Computed values

crystal & space group & system & functional & remark & result \\
\hline
hydrogen-terminated Si(111) surface with one H atom bonded to each topmost Si & - & reaction Si-H* + Ta(NMe2)5 → Si-Ta(NMe2)4* + HNMe2 (ligand exchange on a hydrogen-ended surface), cell area 1.15 nm² & r2SCAN+rVV10 & - & zero-point correction to the activation barrier (from the adsorbed state) 0.13 eV; zero-point correction to the transition-state energy (relative to the separated reactants) 0.13 eV; zero-point correction to the adsorption energy before reaction 0.00 eV; zero-point correction to the reaction energy (from the separated reactants to the separated products) 0.07 eV \\
SiF2(ads) → SiF(ads) + F(ads) on clean Si-terminated ZrSi2(021), axes c < a < b & - & - & rev-vdW-DF2 & the barrier may be too low, as DFT didn't follow the whole path & Si-F distance in the transition state (breaking bond) 2.25 Å; magnitude of the transition state's imaginary frequency (rigid slab) 136 cm-1; net Bader charge on the adsorbate in the transition state -0.70 e; zero-point correction to the forward barrier -0.03 eV \\
polar orthorhombic hafnium(IV) oxide & Pca21, #29 & Ta atom occupying a Hf lattice site complexed with a Sr atom occupying a Hf lattice site, most favourable atomic arrangement for each defect charge & HSE06 & the supercell may bias an open shell's anisotropy; not checked against measurements & lowest principal value of the elastic dipole (positive if it expands the crystal) (charge -2, Fermi level at the valence band top) 11.8 eV; middle principal value of the elastic dipole (positive if it expands the crystal) (charge -2, Fermi level at the valence band top) 20.1 eV; highest principal value of the elastic dipole (positive if it expands the crystal) (charge -2, Fermi level at the valence band top) 25.0 eV \\
metal-insulator-metal stack (amorphous Al2O3, TaN(001) electrodes, O excess of 4.8 atoms/nm²) & - & O atom (bonded to 1 Si at 1.72 Å and 2 Al at 1.84 Å; bonded to the added Si; 3.9 Å into the amorphous Al2O3 from the electrode's outer plane) at Si on Al's site (2.9 Å into the amorphous Al2O3 from the electrode's outer plane) in a stack & PBEsol ΔSCF on r2SCAN geometries & atoms' shifts narrowly missed their lab check; one small model of the interface; the stack has a lower, rebuilt form; the shift's zero is unsure by a few tenths of an eV & core-level O 1s binding-energy shift (relative to the mean line 3 to 5.5 Å from the metal in the amorphous Al2O3 without the defect) 1.27 eV; initial-state part of the O 1s shift (relative to the mean line 3 to 5.5 Å from the metal in the amorphous Al2O3 without the defect) 1.29 eV; final-state (screening) part of the O 1s shift (relative to the mean line 3 to 5.5 Å from the metal in the amorphous Al2O3 without the defect) -0.02 eV \\
copper & Fm-3m, #225 & cleavage along a (111) plane doped with Sn at Cu sites, tin sheet concentration 2.01/nm², equivalent to 1 in every 9 primitive planar cells, neutral supercell, split at an interlayer distance of 2.06 Å & r2SCAN & - & rigid separation energy (rigidly separated, far apart) 2.789 J/m² \\
α-cristobalite SiO2(101) with 4.9 single silanols per nm² & - & band of the O-H stretch of hydrogen-bonded OH bonded to Si (one mode per cell) at the reacting site after the step O-Hf(C5H5)(NMe2)(OH)* + H2O → O-Hf(C5H5)(OH)2* + HNMe2 (earlier: HfCp(NMe2)3 binds at O-H and loses NMe2 as HNMe2, then H2O replaces the grafted group's NMe2 with OH, releasing HNMe2), 1.6 nm² cell & PBEsol & not checked against measurements; the product may have lower forms & infrared intensity (per cell, field normal to the surface) 230 km/mol \\
P-doped 2H-MoTe2 (P63/mmc) with 1.56% of Te sites substituted (4.1×10²⁰ cm⁻³) & - & bulk layered compound, periodic impurities in the neutral charge state, lattice vectors from r2SCAN+rVV10 before doping, SOC off & LAK on r2SCAN+rVV10 geometries & not checked against measurements; the valence band edge is ill-defined & shift on doping of the lowest level into which the valence band edge splits (minority spin) -0.185 eV; spectral weight of the lowest level into which the valence band edge splits (minority spin) 46 %; shift on doping of the second-lowest level into which the valence band edge splits (minority spin) 0.272 eV; spectral weight of the second-lowest level into which the valence band edge splits (minority spin) 52 % \\
corundum (aluminum(III) oxide) & - & Ga atom occupying an Al lattice site complexed with a C atom occupying an O lattice site, charge 0, C1 symmetry, local vibrational mode: the only one & PBEsol at r2SCAN's lattice & its lab check passed, but had no case like this; may lie within the host's longitudinal optical band & harmonic wavenumber 897 cm-1 \\
reaction HCOOH* → HCO* + OH* on Ru(10-15) precovered with 2.4 Me-amd per nm² & - & 1.69 nm² cell, Me-amd: N,N'-dimethylacetamidinate & r2SCAN+rVV10//rev-vdW-DF2 & the same calculation in rev-vdW-DF2 missed its lab check on clean surfaces' barriers & activation barrier from the adsorbed reactant 0.13 eV \\
metallic silver & Fm-3m, #225 & Na diffusion via vacancies, Ag-site substitutional–vacancy pair, vacancy also on the Ag site & PBEsol on r2SCAN geometries & not checked against measurements & migration barrier (in all three dimensions) 0.68 eV; top of the highest hop in which the guest moves (above the lowest guest-vacancy pair) 0.23 eV; solute-vacancy binding energy (positive if they attract) 0.12 eV \\
ruthenium monosilicide & Pm-3m, #221 & compression ∥ [111], all other σij = 0 & RPBE & past the first instability in r2SCAN & true compressive stress (at 24% compressive strain) 275.3 GPa; true compressive stress (at 26% compressive strain) 325.2 GPa; true compressive stress (at 28% compressive strain) 381.7 GPa; true compressive stress (at 30% compressive strain) 445.5 GPa \\
Sn_6 supported on single-layer h-BN & - & lowest-energy structure found, unreacted with the surface & PBEsol & the same calculation in r2SCAN+rVV10 missed its lab check & binding energy per atom against isolated adatoms (positive if bound) 2.44 eV; energy to detach one atom as an isolated adatom 3.39 eV; energy to split into adsorbed clusters of 4 and 2 atoms 4.29 eV; energy to split into adsorbed clusters of 3 and 3 atoms 4.99 eV \\
symmetrically dimerized bare diamond(100)(2×1) surface & - & surface C atom (bonded to H and 3 C; 0.1 Å above the adsorbate-free surface's top heavy atom) beside reacted EtOH (split into C2H5O (on C) and H (on C)), areal coverage of 0.99 per square nanometer & HSE06 ΔSCF on r2SCAN+rVV10 geometries & other products may be lower & core-level C 1s binding energy (from the vacuum level of the adsorbate-free surface, calibrated to one measured line) 290.52 eV; core-level C 1s binding-energy shift (relative to the substrate's own line) -0.48 eV \\
single Ir adatom on the Mg(0001) surface & - & - & r2SCAN+rVV10 & this method missed its lab check on metal adatoms; the adatom is metastable, as it's lower once it enters or rearranges the surface & adsorption energy from the free atom (negative if bound) -5.227 eV \\
InAlP2 & P-4m2, #115 & Ir atom occupying an Al lattice site & DD-RSH-CAM & - & distance from the Ir atom to its nearest neighbour, P (charge +2) 2.26 Å; displacement of the Ir atom from the lattice site (charge +2) 0.00 Å; distance from the Ir atom to its nearest neighbour, P (charge +1) 2.28 Å; displacement of the Ir atom from the lattice site (charge +1) 0.11 Å; distance from the Ir atom to its nearest neighbour, P (charge 0) 2.30 Å; displacement of the Ir atom from the lattice site (charge 0) 0.25 Å \\
β-gallium sesquioxide & - & Li in an interstitial position complexed with a N atom occupying an O lattice site, charge 0, on the O site with 4 Ga at 1.87 to 2.07 Å, atom: Ga with 5 O at 1.89 to 2.20 Å, 1 N at 1.91 Å and 1 Li at 2.30 Å, 1.9 Å from the defect & PBEsol ΔSCF on r2SCAN geometries & such values missed their lab check, which had only other elements & core-level Ga 2p binding-energy shift (relative to the same site in the perfect crystal) -0.13 eV; core-level Ga 2p binding-energy shift (relative to the mean over Ga's sites in the perfect crystal) -0.20 eV \\
OH-terminated m-ZrO2(001) (7.5 bridging OH nm⁻²) & - & surface O atom (bonded to 2 Zr, and to Hf of the adsorbate; 0.2 Å below the adsorbate-free surface's top heavy atom; O-Zr 2.05 to 2.13 Å, O-adsorbate Hf 2.04 Å; one of 2 alike) beside the adsorbed product of the step O-H* + O-Hf(C5H5)(NMe2)2* → (O)2Hf(C5H5)(NMe2)* + HNMe2 (earlier: HfCp(NMe2)3 binds at O-H and loses NMe2 as HNMe2), areal coverage of 0.93 per square nanometer & r2SCAN on r2SCAN+rVV10 geometries & the product may have lower forms & Bader charge of O (ground state) -1.27 e; Bader charge of O (with the core hole, counting its charge) -0.79 e; range of the initial-state O 1s shifts over the like atoms (highest less lowest) 0.12 eV \\
the reaction Rh(acac)3(g) + 69/2 O3(g) → Rh(s) + 15 CO2(g) + 69/2 O2(g) + 21/2 H2O(g) & - & acac: acetylacetonate & RPBE//rev-vdW-DF2 & this method missed its lab check, putting depositions too far uphill & electronic reaction energy -121.88 eV; reaction free energy with each gas at 1 bar (200 °C) -138.47 eV; reaction free energy with each gas at 1 bar (300 °C) -142.00 eV; reaction free energy with each gas at 1 bar (400 °C) -145.45 eV \\
amorphous mixed oxide of indium, gallium and zinc in the atomic proportions 1:1:4 & - & Zn atom (bonded to 4 O; 3.31 Å from the defect) at an O vacancy with one H 3.4 Å away (charge -1; as H on metal; the missing O was bonded to 1 Ga and 2 Zn; the metals nearest to the vacant site are Zn at 1.6 Å, Zn at 1.7 Å, Zn at 2.1 Å, Zn at 2.2 Å and Zn at 3.3 Å) & LAK on r2SCAN geometries & such values missed their lab check; a learned potential made the glass; it may ionize in a larger cell; metals trap two of the electrons, and in HSE06 such forms are almost never as stable as charge +1; includes a lasting rearrangement of the glass & quadrupole coupling C_Q of ⁶⁷Zn 21.3 MHz \\
TiN(111) slab capped by a complete O plane in place of the next N plane, with one O–H bond per three capping O atoms & - & Cl atom (bonded to Ta, and to Ti of the surface) of intact adsorbed TaCl5, areal coverage of 1.08 per square nanometer & PBEsol ΔSCF on r2SCAN+rVV10 geometries & not checked against measurements; an idealized termination; a bond of the surface opens & core-level Cl 2p3/2 binding-energy shift (relative to Cl bonded to Ta in gaseous TaCl5, a mean over 5 such atoms, after adding the adsorbate-free surface's work function) -2.87 eV \\
aqueous cleavage of the Si-C bond of SiF3-CH=CH2 (a cluster model of a low-k film, as made or after a plasma) by F⁻ & - & extra explicit waters: 3, etchant: 1 M, mechanism: associative & ωB97M-V/C-PCM//B3LYP-D4 & this method missed its lab check & Gibbs energy of the reactant complex relative to the separated reactants (25 °C) 40.8 kJ/mol; Gibbs energy of the first intermediate relative to the separated reactants (adduct, 25 °C) -19.5 kJ/mol; Gibbs energy of the second transition state relative to the separated reactants (Si-O forms, 25 °C) 1.2 kJ/mol; Gibbs energy of the second intermediate relative to the separated reactants (adduct, 25 °C) -2.3 kJ/mol; Gibbs energy of the third transition state relative to the separated reactants (Si-C breaks and H transfer, 25 °C) 91.7 kJ/mol; Gibbs energy of the product complex relative to the separated reactants (25 °C) -116.6 kJ/mol \\
hexagonal lanthanum sesquioxide & - & H in an interstitial position complexed with a Si atom occupying a La lattice site, net charge -2 e & r2SCAN & - & Bader charge of O (one atom 2.9 Å from the defect's centre) -1.44 e; Bader charge of O (one atom 3.2 Å from the defect's centre) -1.36 e; Bader charge of O (one atom 3.3 Å from the defect's centre) -1.55 e; Bader charge of O (one atom 3.5 Å from the defect's centre) -1.41 e; Bader charge of O (one atom 3.7 Å from the defect's centre) -1.36 e; Bader charge of O (one atom 3.8 Å from the defect's centre) -1.36 e \\
bare (110) surface of rutile TiO2 & - & ligand transfer O* + MoF6 → O-MoF5* + F*, which hands F to a top Ti atom (originally bonded to 5 O), 1.15 nm² supercell & rev-vdW-DF2//r2SCAN+rVV10 & not checked against measurements; a barrierless path may exist; its electronic state is in doubt; sensitive to the slab's thickness & activation barrier (from the adsorbed state) 0.47 eV; overall barrier (largest rise from any state to a later one) 0.47 eV \\
clean Ge(100)-p(2×2) with buckled dimers & - & C atom (bonded to 3 H and S) of intact adsorbed MeSH, areal coverage of 0.78 per square nanometer & PBEsol ΔSCF on r2SCAN+rVV10 geometries & not checked against measurements; less sure, as electrons probably drifted into a level that the hole pulls down & core-level C 1s binding-energy shift (relative to C bonded to 3 H and S in gaseous MeSH) -1.22 eV \\
reaction OH* → H* + O* on Si/Ti-terminated C54-TiSi2(131) (axes a < b < c) & - & - & rev-vdW-DF2 & the surface itself rearranges & O-H distance in the transition state (breaking bond) 1.36 Å; magnitude of the transition state's imaginary frequency (rigid slab) 1194 cm-1; net Bader charge on the adsorbate in the transition state -1.16 e; zero-point correction to the forward barrier -0.13 eV \\
HfAl2O5 (amorphous) & - & reaction Hf-O + NH3 → Hf-NH2 + H-O of one molecule with one Hf-O bond, one scissile bond of 3.89 Å picked for a low-energy TS, attacked Hf centre bearing 6 O, departing O bearing 1 Al and 2 Hf at 64°, 67° and 134° to the scissile bond & transition-state theory on r2SCAN+rVV10 & not checked against measurements; a learned potential made the glass; other bonds change too; may be several orders of magnitude too high; the search is unsure in glasses with a metal; the attacked bond doesn't fully break; a higher saddle may lie on the way; no tunnelling or back reaction & log10 of the rate constant in s⁻¹ (once the molecule is beside the bond, 25 °C) 7.1 \\
reaction Ru(Me-amd)2* → Ru(CH3NC(CH3)NCH2)(Me-amd)* + H* on Al/Ru-terminated RuAl(110) & - & Me-amd: N,N'-dimethylacetamidinate & harmonic transition-state theory on r2SCAN+rVV10//rev-vdW-DF2 & the same calculation in rev-vdW-DF2 missed its lab check on barriers; the slab's lower magnetic state isn't used & log10 of the forward rate constant in s⁻¹ (200 °C) 8.3; log10 of the forward rate constant in s⁻¹ (300 °C) 9.1; log10 of the forward rate constant in s⁻¹ (400 °C) 9.6; log10 of the backward rate constant in s⁻¹ (300 °C, per site at unit coverages) 4.5 \\
nitrogen substituting for oxygen in amorphous InGaZnO4 with a low density of 4.75 g/cm³ & - & n-type limit (EF at the CBM), chemical potentials set by ½N2 and ½O2, original first shell of the O site: Ga at 1.84 Å, In at 2.04 and 2.11 Å & HSE06 (relaxed in HSE06) & a learned potential made the glass; not checked against measurements, and a related check on crystals missed; one site in one model & formation energy (charge +1) 5.24 eV \\
amorphous mixed oxide of indium, gallium and zinc in the atomic proportions 2:3:1 & - & O atom (bonded to 1 In and 2 Ga at 1.85 to 2.14 Å), non-defective cell, melt-quench realization 7 & LAK on r2SCAN geometries & such values missed their lab check; a learned potential made the glass & quadrupole coupling C_Q of ¹⁷O 5.04 MHz \\
W_Ga with added H near the a-SiO2/a-InGaZnO4 interface & - & 0.3 Å into the a-InGaZnO4 from interface 1 & r2SCAN & one site in one model; the passivant doesn't stay bonded at the defect; its depth differs with its charge; not checked against measurements & binding energy (positive if bound) relative to a free H atom (charge +3 before and after) 3.67 eV; binding energy (positive if bound) relative to a free H atom (charge +2 before and after) 3.14 eV; binding energy (positive if bound) relative to a free H atom (Fermi level at the CBM of amorphous InGaZnO4) 3.29 eV \\
Si0.5Ge0.5(100)-(2×1):H, one H per dimer atom, with an Cl areal density of 4.9 nm⁻² replacing H & - & recoil ejection of GeCl from the surface, kick along the outward normal to the group GeCl as a whole, which has 2 Ge-Si and 1 Ge-Ge bonds to the surface and whose Ge lies 2.10 Å below the highest atom, 1.22 nm² cell at 0 K & r2SCAN molecular dynamics & not checked against measurements & outward kinetic energy left to the GeCl once it has escaped (estimated after a recoil of 7.221 eV) 0.06 eV; outward kinetic energy left to the GeCl once it has escaped (estimated after a recoil of 7.618 eV) 0.56 eV \\
fcc-Ir Σ3 (112)/[1-10] STGB & - & stretched perpendicular to the GB plane at 0 K, in-plane lattice parameters fixed, bicrystal of 32 sites, 2.7 Å minimum width, GBs 13 Å apart, energy cutoff of 450 eV, strain measured from the undoped bicrystal length, tension taken as positive & r2SCAN & not fully relaxed & normal stress (at 15% strain) 24.9 GPa; normal stress (at 18% strain) 23.5 GPa; normal stress (at 21% strain) 25.0 GPa \\